Computed values

At the r²SCAN level, the (10-12) surface of DyZnGa in P63/mmc shows a vacuum work function of 3.53 eV.
According to r²SCAN, a (110)-oriented CaIn surface in No. 221 has a vacuum work function of 3.17 eV.
At the r²SCAN level, a (110)-oriented TiZn₂Sn surface in No. 123 shows a vacuum work function of 4.03 eV.
According to r2SCAN+rVV10, a (201)-oriented Sn₃Se₄ surface in No. 65 has a vacuum work function of 4.83 eV.
At the r²SCAN level, a (210)-oriented Pt₁₁In₅ surface in No. 10 shows a vacuum work function of 4.89 eV.
According to r²SCAN, a (011)-oriented α-Nb₂C surface in No. 62 has a vacuum work function of 3.81 eV.
At the r²SCAN level, the (110) surface of γ-TiAl in P4/mmm shows a vacuum work function of 3.98 eV.
According to r²SCAN, a (011)-oriented RbZnSn₃ surface in No. 63 has a vacuum work function of 3.48 eV.
At the r²SCAN level, a (101)-oriented D022 TiAl₃ surface in No. 139 shows a vacuum work function of 4.38 eV.
At the r²SCAN level, a (112)-oriented Ni₄ZnAl₃ surface in No. 47 (no spin) shows a vacuum work function of 4.86 eV.
At the r²SCAN level, a (101̄0)-oriented Hf₅AgSn₃ surface in No. 193 shows a vacuum work function of 4.24 eV.
At the r²SCAN level, a (210)-oriented HfMnGe surface in No. 62 shows a vacuum work function of 4.38 eV.
According to r2SCAN+rVV10, a (102)-oriented Gd₂IrHg surface in No. 123 has a vacuum work function of 3.28 eV.
According to r²SCAN, a (101̄2)-oriented ThAlSi₂ surface in No. 164 has a vacuum work function of 3.58 eV.
According to r²SCAN, a (123)-oriented Ta₅NiRu₆ surface in No. 71 (no spin) has a vacuum work function of 4.71 eV.
According to r²SCAN, the (11-23) surface of PdRhO2 in R-3m has a vacuum work function of 4.84 eV.
According to r²SCAN, a (013)-oriented orthorhombic Co₂Si surface has a vacuum work function of 4.83 eV.
According to r²SCAN, a (011)-oriented Y₁₂MgCo₅ surface in No. 71 has a vacuum work function of 3.21 eV.
According to r²SCAN, a (011̄2)-oriented Y₄Cd₃In surface in No. 166 has a vacuum work function of 3.41 eV.
At the r²SCAN level, a (101̄0)-oriented Co₂Ga₃ surface in No. 164 shows a vacuum work function of 4.35 eV.
According to r²SCAN, a (021)-oriented TbCuSi₂ surface in No. 63 has a vacuum work function of 2.98 eV.
At the r2SCAN+rVV10 level, the (0001) surface of CoNb4S8 in P63/mmc shows a vacuum work function of 5.03 eV.
At the r²SCAN level, the (211) surface of WMo3 in Fm-3m shows a vacuum work function of 4.08 eV.
According to r²SCAN, a (101)-oriented CeRh₂B₂C surface in No. 139 has a vacuum work function of 2.80 eV.